{"compound": "VPO5", "space_group": "C2/m", "method": "GGA-PBEsol", "a [Å]": 8.893, "b-axis lattice constant [Å]": 6.203, "cell parameter along the c axis [Å]": 6.202}
{"compound": "EuS", "space_group": "Fm-3m", "system": "(110) surface, 6.1 Å film", "method": "r²SCAN", "electronic DOS in a window of about ±0.2 eV centered on the Fermi energy [states/eV per atom]": 1.624, "spin polarization near the Fermi level [%]": 100, "largest atomic spin magnetic moment [μ_B]": 6.588}